When the etch step (*O)3SiCl + HF(g) + H2O(g) → (*O)3SiF + HCl(g) + H2O(g) (HF replacing Cl, with H2O as the proton's relay) on α-cristobalite SiO2(101) with a surface Cl concentration of 4.9 × 10¹⁴ atoms/cm² (1.63 nm² supercell) is calculated with RPBE//r2SCAN+rVV10 (remark: r2SCAN+rVV10 missed its lab check on barriers; a higher saddle may lie on the way), the activation barrier (from the adsorbed state) is 1.00 eV, the transition-state energy (relative to the separated reactants) is 0.90 eV and the reverse barrier (from the adsorbed products) is 1.41 eV.

We ran r2SCAN+rVV10 on the reaction Si2H5* → SiH* + SiH4(g) (elimination from an adsorbed fragment; the group's SiH3 leaves with one of its own H atoms) at the two atoms of one dimer (Si-Si2H5 and Si-H) on otherwise H-passivated Si(001)-2×1 surface (surface cell area 2.36 nm²) (remark: not checked against measurements) and found that its activation barrier is 1.88 eV, its reverse barrier (from the adsorbed products) is 0.05 eV and its overall barrier (largest rise from any state to a later one, desorption included) is 2.06 eV.

We ran HSE06-D3(BJ)//r2SCAN+rVV10 on the reaction N-SiH2I* + N → N-SiHI* + NH (hydrogen abstraction by a radical; following N-H* + SiH2I2 → N-SiH2I* + HI; the grafted Si is bonded to one NH of the surface) on β-Si3N4(0001) with respective NH2 and NH surface densities of 6.0 and 6.0 nm⁻² (1.50 nm² surface cell) (remark: not checked against measurements) and found that its activation barrier (from the adsorbed state) is 0.43 eV, its transition-state energy (relative to the separated reactants) is 0.35 eV, its reverse barrier (from the adsorbed products) is 0.37 eV and its overall barrier (largest rise from any state to a later one, desorption included) is 0.43 eV.

When the reaction Br* + H* → HBr(g) (recombinative desorption) at neighbouring atoms of two dimers in one row (Ge-Br and Ge-H) on otherwise H-covered Si(001)-2×1 (2.36 nm² cell) is calculated with r2SCAN+rVV10 (remark: this method missed its lab check on barriers; no saddle was found), the activation barrier is 2.57 eV.